We ran r2SCAN on Nb2Ni5Si3P3S2 (P3m1) and found that its computed energy band gap is 0.00 eV.

When Mo15Sn2Bi2 intermetallic (P4/mmm) is calculated with r2SCAN+rVV10, the atomic volume is 18.4 Å³/atom.

We ran r2SCAN for the defects, against the other code's G0W0 band edges on ilmenite-type sodium bismuthate and found that its p-type doping limit above the G0W0 VBM is 2.23 eV and its n-type dopability limit EC − EF (EC from one-shot GW) is -1.34 eV.

When ordered MgSe0.5S0.5 (P-6m2) is calculated with r2SCAN+rVV10, the volumetric mass density is 3.50 g/cm^3, the signed distance to the hull of all other phases (positive above) is 38 meV atom⁻¹ and the energy of cohesion is 3.90 eV atom⁻¹.

When GdAg12Cd12Ga11Te36 (Cm) is calculated with r2SCAN+rVV10, the E_form is -0.38 eV atom⁻¹.

When Ga4SbAsP2 (I-4) is calculated with HSE06, the computed energy band gap is 1.52 eV.

We ran HSE06 on MgAs2O6 (P-31m) and found that its computed energy band gap is 5.34 eV.

We ran G0W0 with the Bethe-Salpeter equation (from r2SCAN) on Rb2MgHfO2F4 (P4/mmm) and found that its lowest direct exciton energy (G0W0+BSE) is 5.57 eV and its computed exciton binding energy included in the optical gap is 1.31 eV.

When copper cadmium zinc telluride (CuCdZnTe3) (P-3m1) is calculated with r2SCAN+rVV10, the magnetization M is 0.00 μ_B/atom.

When GeAs2O7 (R-3c) is calculated with r2SCAN+rVV10, the bulk modulus K is 75 GPa.

We ran r2SCAN+rVV10 on cesium barium strontium oxide (Cs2Ba2SrO4) (R3m) and found that its atomic volume is 23.2 Å³/atom.

When the (110) facet of BaSrAlTaO6 (P4/nmm) is calculated with r2SCAN, the γ_surf is 1.35 J/m^2.